rubidium thallium rhenium oxide RbTlRe$_2$O$_8$ in I$\bar{4}$ / r2SCAN+rVV10 / formation energy -1.86 eV atom⁻¹